First-principles data

K3OBr in Pm-3m; derived from HSE06, and from the study of self-trapping (r2SCAN, with the carrier's self-interaction removed), with any spin-orbit correction; theoretical band gap (including any spin-orbit correction) minus the self-trapped hole level depth: 1.08 eV